Calculated properties

amorphous InGaZnO4, In atom (bonded to 4 O; to 5 O without the defect; 1.69 Å from the defect) at an O vacancy (charge +2; the missing O was bonded to 1 In, 1 Ga and 1 Zn; nearest metals In at 1.7 Å, Zn at 2.1 Å, Zn at 3.0 Å, Ga at 3.1 Å and Ga at 3.4 Å)
functional: r2SCAN
remark: not checked against measurements; a learned potential made the glass; includes a lasting rearrangement of the glass; without the cell's charged background, about 0.2 eV higher per unit of positive charge; with the core hole its sign may differ
ΔE$_{B}$(In 1s, initial state) with respect to the pristine-film In average: 0.21 eV
initial-state chemical shift of the In 1s XPS binding energy from the same atom's defect-free value: -0.18 eV